Crystal & Space group & Case & Theory & Remark & Result \\
\hline
cubic hafnium carbide HfC & #225 & vacancy-mediated Cd diffusion, replacing hafnium, with a hafnium-site vacancy as its partner & r²SCAN & this method missed its lab check; a lower resting form isn't counted; a lower path may be missing & extrinsic diffusion activation energy (fixed vacancy concentration) 2.00 eV \\
isolated Os adatom on fully H-terminated diamond(111), one H per top C atom & - & - & r2SCAN+rVV10 & - & minimum adatom–H distance at the TS of the lowest-barrier hop 1.61 Å; perpendicular height at the transition state for the most favourable hop, referenced to the clean surface's highest atom 0.71 Å; QTAIM (Bader) charge at the saddle point of the lowest-barrier hop 0.42 e; magnitude of the Hirshfeld atomic spin population N↑ − N↓ of the adatom at the easiest hop's saddle point 0.07 μB \\